At the LDA level, monoclinic AuGaAl₂Sb₄ in No. 8 shows a density of states within about 0.2 eV of the Fermi level of 0.396 states/eV per atom.

According to GGA-PBEsol, Zr2MoRu3Si3 in Amm2 (+0.75% biaxial strain in the (001) plane) has a density of states within about 0.2 eV of the Fermi level of 0.600 states/eV per atom, an energy relative to the unstrained cell of 1.802 meV/atom and a mean in-plane stress, positive in tension of 2.678 GPa.

At the LDA level, SnReS3Se in P3m1 (+2.4% uniaxial strain along [0001]) shows a density of states within about 0.2 eV of the Fermi level of 0.522 states/eV per atom.

According to LDA, hexagonal Cu₃Sn in No. 194 (biaxially strained by -1% in the (0001) plane) has a density of states within about 0.2 eV of the Fermi level of 0.248 states/eV per atom and a mean in-plane stress, positive in tension of -1.948 GPa.

At the GGA-PBE level, Rb2AgTiF6 in Fm-3m (remark: doubtful: the average over energy may be far from the value at the Fermi level itself, and can even change the other way) shows a density of states within about 0.2 eV of the Fermi level of 0.778 states/eV per atom.

According to PBE+D3(BJ), hexagonal VMoS₄ in No. 187 has a density of states within about 0.2 eV of the Fermi level of 0.295 states/eV per atom, a spin polarisation near the Fermi level of -38.45 % and a largest spin moment on one atom of 0.693 μB.

According to GGA-PBE, cubic V₃CdN in No. 221 (remark: doubtful) has a density of states within about 0.2 eV of the Fermi level of 1.252 states/eV per atom.

According to r²SCAN, cubic InAuPdBi in No. 216 (in the InAuPdSn lattice) has a density of states within about 0.2 eV of the Fermi level of 0.745 states/eV per atom and a mean Fermi velocity of 5.548 10⁵ m/s.

According to GGA-PBE, rhombohedral Ti₂NbTa₂C₅ in No. 160 has a density of states within about 0.2 eV of the Fermi level of 0.312 states/eV per atom.

At the AM05 level, tetragonal CoNiAl₂ in No. 123 shows a density of states within about 0.2 eV of the Fermi level of 0.545 states/eV per atom, a mean Fermi velocity of 4.184 10⁵ m/s, a spin polarisation near the Fermi level of 11.92 % and a largest spin moment on one atom of 0.445 μB.

At the GGA-PBEsol level, Co2RuSi6 in P-3m1 shows a density of states within about 0.2 eV of the Fermi level of 0.362 states/eV per atom.

According to GGA-PBE, tetragonal HfScN₂ in No. 129 has a density of states within about 0.2 eV of the Fermi level of 0.232 states/eV per atom.

According to GGA-PBE, rhombohedral SnRuAs₂ in No. 160 has a density of states within about 0.2 eV of the Fermi level of 0.649 states/eV per atom and a mean Fermi velocity of 4.488 10⁵ m/s.

According to WC+SOC, L12-ordered Au₃Cu (remark: doubtful) has a density of states within about 0.2 eV of the Fermi level of 0.271 states/eV per atom.

At the rev-vdW-DF2 level, WReSe2Te2 in P-6m2 shows a density of states within about 0.2 eV of the Fermi level of 0.503 states/eV per atom.

At the GGA-PBE level, monoclinic Pt₂CoNi in No. 10 shows a density of states within about 0.2 eV of the Fermi level of 1.213 states/eV per atom, a mean Fermi velocity of 3.031 10⁵ m/s, a spin polarisation near the Fermi level of -67.44 % and a largest spin moment on one atom of 1.899 μB.

At the GGA-PBEsol level, LaYTi2O6 in P4/mmm (at 1.5 GPa) shows a density of states within about 0.2 eV of the Fermi level of 0.390 states/eV per atom.

At the GGA-PBE level, tetragonal Co₃Pt₂Cu₃ in No. 115 (+2.25% axial strain in the [001] direction) shows a density of states within about 0.2 eV of the Fermi level of 1.046 states/eV per atom, a spin polarisation near the Fermi level of -62.90 % and a largest spin moment on one atom of 1.774 μB.

At the r²SCAN+rVV10 level, hexagonal VHI in No. 194 shows a density of states within about 0.2 eV of the Fermi level of 0.812 states/eV per atom, a spin polarisation near the Fermi level of 100 % and a largest spin moment on one atom of 2.606 μB.

According to GGA-PBE, orthorhombic ordered Sn₀.₅Ge₀.₂₅Si₀.₂₅ in No. 25 (biaxially strained by +0.75% in the (100) plane) has a density of states within about 0.2 eV of the Fermi level of 0.066 states/eV per atom.

According to revPBE, rhombohedral TaMoC₂ in No. 166 has a density of states within about 0.2 eV of the Fermi level of 0.454 states/eV per atom and a mean Fermi velocity of 5.595 10⁵ m/s.

At the GGA-PBEsol level, tetragonal LaAu₂Si₂ in No. 139 shows a density of states within about 0.2 eV of the Fermi level of 0.271 states/eV per atom.

According to vdW-DF-cx, rhombohedral Pt₃Cu₃Al₂ in No. 166 (in the Ag₃Cu₃Al₂ lattice) has a density of states within about 0.2 eV of the Fermi level of 0.371 states/eV per atom.

According to GGA-PBEsol, Ru2Ni in P-3m1 has a density of states within about 0.2 eV of the Fermi level of 1.390 states/eV per atom and a mean Fermi velocity of 3.688 10⁵ m/s.

At the GGA-PBE level, rhombohedral Li₂MgSnGe₂ in No. 160 (biaxially strained by -0.8% in the (0001) plane) shows a density of states within about 0.2 eV of the Fermi level of 0.153 states/eV per atom, an energy relative to the unstrained cell of 0.931 meV/atom and a mean in-plane stress, positive in tension of -0.794 GPa.

According to vdW-DF-cx, Co2Si in P63/mmc (at 6 GPa) has a density of states within about 0.2 eV of the Fermi level of 0.859 states/eV per atom.

At the r²SCAN level, trigonal ordered Si₂.₅Ge₀.₅C₂ in No. 156 (pressurized to 8 GPa) shows a density of states within about 0.2 eV of the Fermi level of 0.100 states/eV per atom.

At the GGA-PBEsol level, orthorhombic TiMoH in No. 38 (biaxially strained by -1.6% in the (001) plane) shows a density of states within about 0.2 eV of the Fermi level of 0.653 states/eV per atom, a mean Fermi velocity of 4.228 10⁵ m/s, an energy relative to the unstrained cell of 7.033 meV/atom and a mean in-plane stress, positive in tension of -6.177 GPa.

At the GGA-PBEsol level, Ti3VAl2C2 in P3m1 (-1% biaxial strain in the (0001) plane) shows a density of states within about 0.2 eV of the Fermi level of 0.400 states/eV per atom, an energy relative to the unstrained cell of 2.651 meV/atom and a mean in-plane stress, positive in tension of -3.402 GPa.

At the GGA-PBEsol level, orthorhombic SrCuOTe in No. 63 shows a density of states within about 0.2 eV of the Fermi level of 0.520 states/eV per atom.

According to GGA-PBEsol, rhombohedral RhPt in No. 166 ([11̄00]–[112̄0] shear strain: +3.6%) has a density of states within about 0.2 eV of the Fermi level of 1.668 states/eV per atom, a mean Fermi velocity of 4.336 10⁵ m/s, an energy relative to the unstrained cell of 6.286 meV/atom and a shear stress of 4.019 GPa.

According to GGA-PBE, tetragonal LiScZn₄Ge₄ in No. 99 has a density of states within about 0.2 eV of the Fermi level of 0.325 states/eV per atom.